Computed values

## crystalline Au3Ru on amorphous Al2O3 with 2 O/nm² between them
DFT (r2SCAN) results
remark: a learned potential made the glass; this method failed its lab check
gate electrode EWF: 5.696 eV

## CoTi on amorphous HfSiO4
DFT (r2SCAN) results
remark: a learned potential made the glass; this method failed a lab check: effective work function on HfO₂
gate electrode EWF: 4.075 eV

## crystalline HfW on amorphous HfO2
DFT (r2SCAN) results
remark: a learned potential made the glass; this method failed its lab check
gate electrode EWF: 3.624 eV

## Ta3Hf gate on amorphous ZrO2
DFT (r2SCAN) results
remark: a learned potential made the glass; this method failed a lab check: effective work function on HfO₂
gate electrode EWF: 3.871 eV

## crystalline Nb3Pb gate on amorphous HfO2, with 4.5 interfacial O atoms per nm²
DFT (r2SCAN) results
remark: a learned potential made the glass; this method failed its lab check
gate electrode EWF: 4.140 eV

## Ta3Nb gate on amorphous Al2O3
DFT (r2SCAN) results
remark: a learned potential made the glass; this method failed a lab check: effective work function on HfO₂
gate electrode EWF: 3.895 eV

## crystalline MoZrC2 gate on amorphous ZrO2, with 2 interfacial O atoms per nm²
DFT (r2SCAN) results
remark: a learned potential made the glass; this method failed its lab check
gate electrode EWF: 3.674 eV

## BiNi gate on amorphous SiO2
DFT (r2SCAN) results
remark: a learned potential made the glass
gate electrode EWF: 4.069 eV
vacuum WF of the gate electrode with the dielectric removed: 4.075 eV
work of separation W_sep without relaxation: 0.033 J m⁻²

## crystalline W3MoC4 gate on amorphous ZrO2
DFT (r2SCAN) results
remark: a learned potential made the glass; this method failed its lab check
gate electrode EWF: 4.222 eV

## Ga3In gate on amorphous ZrO2
DFT (r2SCAN) results
remark: a learned potential made the glass; this method failed a lab check: effective work function on HfO₂
gate electrode EWF: 4.014 eV

## crystalline Mo3AlN4 gate on amorphous HfO2, with 2 interfacial O atoms per nm²
DFT (r2SCAN) results
remark: a learned potential made the glass; this method failed its lab check
gate electrode EWF: 4.346 eV

## crystalline VWC2 gate on amorphous HfO2, with 4.5 interfacial O atoms per nm²
DFT (r2SCAN) results
remark: a learned potential made the glass; this method failed its lab check
gate electrode EWF: 4.180 eV

## AlSb gate on amorphous Al2O3
DFT (r2SCAN) results
remark: a learned potential made the glass; this method failed a lab check: effective work function on HfO₂
gate electrode EWF: 3.573 eV

## crystalline WZrC2 gate on amorphous Al2O3, with 7 interfacial O atoms per nm²
DFT (r2SCAN) results
remark: a learned potential made the glass; this method failed its lab check
gate electrode EWF: 4.358 eV

## Ir3Ni gate on amorphous HfO2
DFT (r2SCAN) results
remark: a learned potential made the glass; this method failed a lab check: effective work function on HfO₂
gate electrode EWF: 4.641 eV

## crystalline Hf3MoN4 gate on amorphous HfO2, with 2 interfacial O atoms per nm²
DFT (r2SCAN) results
remark: a learned potential made the glass; this method failed its lab check
gate electrode EWF: 3.688 eV

## Ta3Cr on amorphous Al2O3
DFT (r2SCAN) results
remark: a learned potential made the glass; this method failed a lab check: effective work function on HfO₂
gate electrode EWF: 3.750 eV

## Sr gate on amorphous HfSiO4
DFT (r2SCAN) results
remark: a learned potential made the glass; this method failed a lab check: effective work function on HfO₂
gate electrode EWF: 3.630 eV

## AuMo on amorphous ZrO2
DFT (r2SCAN) results
remark: a learned potential made the glass; this method failed a lab check: effective work function on HfO₂
gate electrode EWF: 4.370 eV

## crystalline Ru3Nb gate on amorphous HfO2
DFT (r2SCAN) results
remark: a learned potential made the glass; this method failed its lab check
gate electrode EWF: 4.321 eV

## crystalline W3Zr gate on amorphous ZrO2, with 4.5 interfacial O atoms per nm²
DFT (r2SCAN) results
remark: a learned potential made the glass; this method failed its lab check
gate electrode EWF: 3.634 eV

## AlCa gate on amorphous ZrO2
DFT (r2SCAN) results
remark: a learned potential made the glass; this method failed a lab check: effective work function on HfO₂
gate electrode EWF: 3.565 eV

## GaW gate on amorphous SiO2
DFT (r2SCAN) results
remark: a learned potential made the glass
gate electrode EWF: 4.365 eV
vacuum WF of the gate electrode with the dielectric removed: 4.435 eV
work of separation W_sep without relaxation: 0.203 J m⁻²

## crystalline NbTiN2 gate on amorphous Al2O3, with 7 interfacial O atoms per nm²
DFT (r2SCAN) results
remark: a learned potential made the glass; this method failed its lab check
gate electrode EWF: 5.544 eV

## NiSc gate on amorphous HfO2
DFT (r2SCAN) results
remark: a learned potential made the glass; this method failed a lab check: effective work function on HfO₂
gate electrode EWF: 3.375 eV

## largely disordered PbRh on amorphous HfO2 with 2 O/nm² between them
DFT (r2SCAN) results
remark: a learned potential made the glass; this method failed its lab check
gate electrode EWF: 5.036 eV

## crystalline Ti3NbN4 gate on amorphous HfO2
DFT (r2SCAN) results
remark: a learned potential made the glass; this method failed its lab check
gate electrode EWF: 3.779 eV

## crystalline NbAlN2 on amorphous Al2O3
DFT (r2SCAN) results
remark: a learned potential made the glass; this method failed its lab check
gate electrode EWF: 4.461 eV

## RuZr gate on amorphous HfO2
DFT (r2SCAN) results
remark: a learned potential made the glass; this method failed a lab check: effective work function on HfO₂
gate electrode EWF: 3.660 eV

## crystalline Rh gate on amorphous Al2O3
DFT (r2SCAN) results
remark: a learned potential made the glass; this method failed its lab check
gate electrode EWF: 5.051 eV

## SbW gate on amorphous Al2O3
DFT (r2SCAN) results
remark: a learned potential made the glass; this method failed a lab check: effective work function on HfO₂
gate electrode EWF: 4.670 eV

## Fe3Ta on amorphous ZrO2
DFT (r2SCAN) results
remark: a learned potential made the glass; this method failed a lab check: effective work function on HfO₂
gate electrode EWF: 4.018 eV